First-principles data

According to one-shot HSE06 on r2SCAN+rVV10 orbitals and geometries, a (2̄01) slab in vacuum with 6 cation layers cleaved from bulk θ-Al₂O₃ (space group C2/m) (indexed with a = 11.8 Å, b = 2.9 Å, c = 5.6 Å, (2×1) slab, each surface with 4 adsorbed H₂O per 41 Å²) (remark: not checked against measurements) has an E − E(bulk R3̄c corundum + free H₂O) at 0 K of -110.6 meV per cation and a relative energy of the source crystal with respect to bulk corundum-type α (R3̄c) of 45.1 meV per cation.